Calculated properties

Q: What does PBEsol ΔSCF on r²SCAN+rVV10 geometries give for a surface Ta atom (bonded to 5 N, and to O of the adsorbate; 0.7 Å below the adsorbate-free surface's top heavy atom; one of 2 alike) beside intact adsorbed W(CO)6 on distorted, bare (100) slab of cubic TaN (coverage 0.65 per nm²) (remark: its lab check passed, but had no case like this; the thin slab distorts; the surface is metastable, as it has a lower form; a lower magnetic state wasn't used; the slab is probably too thin, so it may be 0.4 eV off)?
A: The Ta 4f7/2 relative binding energy (substrate line set to zero) is 0.01 eV.